YbPd3B2 [P6/mmm]
functional: r2SCAN-L
cell volume per atom: 13.8 Å^3/atom

Pt6GaGe [I-42m], -1.6% (001) biaxial strain
functional: DFT-PBEsol
cell volume per atom: 14.7 Å^3/atom